DFT results

CrTaC2 (10-10) (space group R-3m), 4.4 Å thin film | PW91 (remark: doubtful: it includes the strain energy of another functional's geometry) | surface energy σ 3.0 J/m2
low quartz (SiO2), (0001) surface, 12.7 Å thin film | PET-OMat-S (machine-learned potential) | surface energy σ 2.2 J/m2 [experiment: SiO2 (quartz, P3121): mean surface energy 0.78 J/m² (powder)]
Si-II (001), 6.6 Å thin film | DFT-PBEsol | surface energy σ 1.1 J/m2 [experiment: Si (Fd-3m): surface energy 1.23 J/m² ({111} implied)]
BeFeNiSi (110) (space group F-43m), 9.5 Å thin film | DFT-PBEsol (remark: doubtful) | surface energy σ 2.4 J/m2
bcc In (001), 9.5 Å thin film | DFT-PBE | surface energy σ 0.4 J/m2 [experiment: In (I4/mmm): mean surface energy 0.63 J/m² (generally measured just below the melting point)]
Be3ZnSTeSe2 (010) (space group Cm), 7.6 Å thin film | DFT (LDA) (remark: doubtful: it includes the strain energy of another functional's geometry) | surface energy σ 1.0 J/m2
xenotime YPO4 (110), 9.7 Å thin film | SevenNet-l3i5 (machine-learned potential) | surface energy σ 0.8 J/m2
Ga2AlSb3 (100) (space group Imm2), 8.7 Å thin film | PET-MAD-S 1.6 (machine-learned potential) | surface energy σ 0.6 J/m2
CuS (001) (space group Cmcm), 5.3 Å thin film | MACE-MPA-0 (machine-learned potential) | surface energy σ 0.2 J/m2
PbWS4 (001) (space group I4_1/a), 3.9 Å thin film | DFT-r2SCAN (remark: doubtful: it includes the strain energy of another functional's geometry) | surface energy σ 0.1 J/m2
AgCu3O2 (110) (space group Cmce), 8.7 Å thin film | DFT-PBEsol (remark: doubtful: it includes the strain energy of another functional's geometry) | surface energy σ 0.9 J/m2
ScCu2N2I (11-20) (space group P-6m2), 4.8 Å thin film | DFT-r2SCAN | surface energy σ 0.6 J/m2
beta-FeB (001) (space group Pnma), 7.9 Å thin film | DFT-PBEsol | surface energy σ 3.3 J/m2
Pt3Hg (111) (space group Pm-3m), 9.2 Å thin film | optB88-vdW (remark: doubtful: it includes the strain energy of another functional's geometry) | surface energy σ 1.2 J/m2
MnCoP (010) (space group Pnma), 6.9 Å thin film | SevenNet-l3i5 (machine-learned potential) | surface energy σ 2.0 J/m2
TiNbRu4Al2 (space group R-3m), (10-10) surface, 5.0 Å film | DFT-PBE (remark: doubtful: it includes the strain energy of another functional's geometry) | surface energy σ 2.7 J/m2